Calculated properties

According to MACE-MPA-0+D3(BJ) (machine-learned potential), the (11-20) surface of SrSnTeO6 (space group P312) (t_film = 5.3 Å) has a surface formation energy of 1.3 J m-2. According to EAM (force field), the (110) surface of intermetallic Cu7Al3 (space group C2/m) (t_film = 10.7 Å) has a surface formation energy of 1.6 J m-2. According to DFT-LDA, the (110) surface of Ta2AuAl (space group P4/mmm) (4.0 Å film) (remark: doubtful: it includes the strain energy of another functional's geometry) has a surface formation energy of 2.3 J m-2. At the r2SCAN meta-GGA level, the (100) surface of Pd7CuAs2 (space group I4/mmm) (4.0 Å film) shows a surface formation energy of 1.2 J m-2. At the optB88-vdW level, the (11-20) surface of intermetallic Co2PtNiCu4 (space group P3m1) (t_film = 5.1 Å) (remark: doubtful: it includes the strain energy of another functional's geometry) shows a surface formation energy of 2.2 J m-2. According to SevenNet-l3i5 (machine-learned potential), the (11-20) surface of LiBa2CuP2 (space group P-6m2) (10.7 Å film) has a surface formation energy of 0.6 J m-2. According to r2SCAN+SOC, the (010) surface of LaY5As6 (space group C2/m) (18.5 Å film) (remark: doubtful: it includes the strain energy of another functional's geometry) has a surface formation energy of 1.5 J m-2. According to DFT-LDA, the (110) surface of intermetallic CaLaNiCu (space group Amm2) (t_film = 7.1 Å) (remark: doubtful: it includes the strain energy of another functional's geometry) has a surface formation energy of 0.9 J m-2. At the GGA-PBEsol level, the (010) surface of Ag2Al (space group P21/m) (6.0 Å film) shows a surface formation energy of 1.1 J m-2. At the MEAM (force field) level, the (11-20) surface of intermetallic NiCu5 (space group P-3m1) (t_film = 6.3 Å) shows a surface formation energy of 1.5 J m-2. According to r2SCAN+rVV10, the (10-10) surface of intermetallic Ti2Pt3Cu3 (space group R32) (t_film = 4.0 Å) (remark: doubtful: it includes the strain energy of another functional's geometry) has a surface formation energy of 2.1 J m-2. At the GGA-PBEsol level, the (001) surface of A15 chromium metal (t_film = 8.4 Å) shows a surface formation energy of 3.8 J m-2. When Cr (Im-3m) is measured, the mean surface energy is 2.3 J/m² (solid at melting point).